Computed values

| Compound | Symmetry | Theory | Result |
|---|---|---|---|
| rhombohedral He₂NiO₂ | #166 | r²SCAN+rVV10 | shear elastic modulus 19 GPa; E 46 GPa |
| La2Pd2In | P4/mbm | GGA-PBE | calculated density 7.97 g/cc; formation energy with respect to competing phases -25 meV/atom; cohesive energy 4.48 eV per atom; density of states at the Fermi energy 0.66 per eV per atom |
| orthorhombic K₂PdI₂Br₄ | #44 | r²SCAN+rVV10 | formation enthalpy -1.01 eV per atom |
| triclinic S₈I | #2 | r²SCAN+D4 | volume per atom 29.4 A^3/atom |